Computed values

- HCOO on the (0001) surface of ruthenium precovered with 5.9 CO species per nm², 1.02 nm² cell: rev-vdW-DF2 shortest interfacial O–Ru bond, adsorbate O to surface Ru 2.10 Å, adsorbate O–C bond length 1.27 Å, adsorbate C–H bond length 1.10 Å